With MACE-MPA-0 (machine-learned potential), we obtain for Pb2ZrTiO6 (space group Pmm2) (remark: doubtful: it relaxed to a cell whose proportions differ from the given one's by over 8%; without LO-TO splitting) a highest Γ-point phonon frequency of 739 1/cm.
Calculations on rhombohedral ordered HgS0.6Se0.4 (space group R3m) with MACE-MPA-0 (machine-learned potential) (remark: without LO-TO splitting) yield a highest Γ-point phonon frequency of 248 1/cm.
Calculations on cubic ordered InSe0.75S0.25 (space group Pm-3m) with PET-OMat-S (machine-learned potential) (remark: without LO-TO splitting) yield a highest Γ-point phonon frequency of 133 1/cm.
Calculations on monoclinic ordered Cd0.5Mg0.5Cl2 (space group C2/m) with r2SCAN+D3(BJ) (remark: without LO-TO splitting) yield a highest Γ-point phonon frequency of 301 1/cm.
Calculations on tetragonal La1 Sc1 (space group P4/mmm) with optB88-vdW (remark: without LO-TO splitting) yield a highest Γ-point phonon frequency of 149 1/cm.
With Stillinger-Weber (force field), we obtain for tetragonal ordered CdS0.5Te0.5 (space group P-4m2) (+0.5% biaxial strain in the (110) plane) (remark: without LO-TO splitting) a highest Γ-point phonon frequency of 361 1/cm.
Calculations on WC-type MoN (space group P-6m2) (+2.4% biaxial strain in the (0001) plane) with LDA (remark: without LO-TO splitting) yield a highest Γ-point phonon frequency of 506 1/cm.
With PET-OMAD-S (machine-learned potential), we obtain for tetragonal Ca1 Ga2 Zn2 (space group P4/nmm) (remark: without LO-TO splitting) a highest Γ-point phonon frequency of 233 1/cm.